DFT results

Formula	Symmetry	Theory	Average bond length from Gd to its 6 closest atoms [Å]	Average bond length from Y to its 6 closest atoms [Å]
GdYIn2O6	Cm, monoclinic	DFT (PBE)	2.349	2.323